HfZrO4 (Pc), Ga on Hf's site next to interstitial H, polar orthorhombic phase, Hf and Zr in alternate (001) planes, charge +1, spin 1/2, about C1 symmetry, nucleus: O with 1 Hf at 2.02 Å, 1 Zr at 2.14 Å and 1 O at 2.27 Å, with the most spin | PBEsol on HSE06 geometries (remark: a lower, rearranged state exists) | ¹⁷O isotropic hyperfine coupling constant -25.3 MHz | ¹⁷O dipolar hyperfine coupling T (A∥ = a_iso + 2T) -73.3 MHz | ¹⁷O quadrupolar coupling constant CQ -7.59 MHz | Voronoi spin population of the atom 0.476 electrons
B-niobium pentoxide (C2/c), W_Nb | hybrid DFT (HSE06) (remark: spin-orbit coupling matters here, and is left out; less sure for a partly filled d or f shell; a lower state may be missing; the host's gap is unsure) | donor ionization energy (+1/0) 0.48 eV
bare tetragonal SrTiO3(001), TiO2-ended, ordered monolayer of C6H6O (R-OH → RO* + H*, R = phenyl, H* on a surface anion), 2.2 molecules per nm², 2 per cell | r2SCAN+rVV10 on rev-vdW-DF2 geometries (remark: not checked against measurements) | ΔE_rxn per molecule (vs uncoated surface + gas, negative if favourable) -2.10 eV
bixbyite indium oxide, Rh_In, charge +2, spin 1, on the In site with 6 O at a mean 2.18 Å, about Ci symmetry, nucleus: In with 6 O at 2.10 to 2.27 Å, 3.87 Å from the atom with the most spin, mean of 2 alike | PBEsol on HSE06 geometries | ¹¹⁵In nuclear quadrupole coupling constant -148 MHz | Voronoi spin population of the atom 0.002 electrons
aqueous cleavage of the Sn-O bond of Sn(OH)3-OSn(OH)2CH3 (a cluster model of a tin-oxo resist) by HF with H3O⁺, 3 further explicit waters, etchant at 1 mol/L, its parts already together, an alternative to the lowest path found, a path on which the metal first binds the new group | PBE0-D3(BJ)/SMD//B3LYP-D4 (remark: this method missed its lab check; the metal has fewer neighbors than in many solids, so may react far more easily than its film; the metal may hold too few waters; ωB97M-V's barriers on metals are below measured ones; forms with a further bridge, which can be much lower, were left out) | activation free energy at 25 °C (largest rise from the reactants or any earlier minimum) 39.5 kJ mol⁻¹
tetragonal PbZr₀.₅Ti₀.₅O₃(001) thin film (space group P4mm) with palladium (001) top and bottom electrodes shorted together, 16 cation planes thick, ending in (Zr,Ti)O2 below and PbO above, ordered alloy, fcc Pd strained to fit the film, single domain | RPBE on r2SCAN+rVV10 geometries (remark: not checked against measurements; an interface reacted) | energy difference between polarization states (up minus down) -1.70 J/m^2
disilicon dinitride oxide, N PKA, sinoite structure, axes c < b < a, bonded to 3 Si, 200-atom cell at 0 K, kicked along [-0.36 -1 0.1], 69° from pointing at a bonded neighbour, on a line that passes 0.2 Å from the O atom 4.1 Å ahead, one trajectory after a recoil of 17.2 eV | RPBE on r2SCAN geometries (remark: not checked against measurements) | stored defect energy after relaxation 9.14 eV
amorphous In-Ga-Zn oxide (In:Ga:Zn = 1:1:2), O atom (bonded to 1 In, 1 Ga and 2 Zn at 1.87 to 2.17 Å), defect-free, quenched sample 8 | HSE06 on r2SCAN geometries (remark: such values missed their lab check; a learned potential made the glass) | nuclear quadrupole coupling constant C_Q of ¹⁷O 2.05 MHz
non-crystalline In–Ga–Zn oxide with [In]:[Ga]:[Zn] = 3:2:1, O atom (bonded to 3 In and 1 Ga at 2.07 to 2.23 Å), defect-free, quenched sample 8 | HSE06 on r2SCAN geometries (remark: such values missed their lab check; a learned potential made the glass; the sign means little, as η is near 1) | nuclear quadrupole coupling constant C_Q of ¹⁷O -2.30 MHz
rutile GeO2 (P42/mnm) with W on 6.25% of the Ge sites (2.2×10²¹ cm⁻³), periodic array of neutral dopants, at the undoped r2SCAN lattice, a competing form, site symmetry mmm | DFT (r2SCAN) (remark: not checked against measurements) | energy relative to the preferred form with site symmetry mmm 0.240 eV | interatomic distance from W averaged over its first nearest neighbors (1NN) 1.962 Å | minimum nearest-neighbour distance of W 1.947 Å | longest W nearest-neighbor bond length 1.970 Å | off-centre displacement of tungsten 0.00 Å
Al₇BN₈ (Cm), W_B, an ordered alloy | r2SCAN with HSE06 band edges | highest stable charge q 3 e | lower end of the stable charge-state range -1 e
amorphous Ga2O3, O atom (bonded to 3 Ga; 2.75 Å from the defect) at interstitial H (charge +1; as a hydroxyl; nearest metals Ga at 2.4 Å, Ga at 2.7 Å, Ga at 3.1 Å, Ga at 3.3 Å and Ga at 3.3 Å) | DFT (r2SCAN) (remark: such values missed their lab check; a learned potential made the glass) | nuclear quadrupole coupling constant C_Q of ¹⁷O 6.14 MHz | EFG asymmetry parameter η 0.14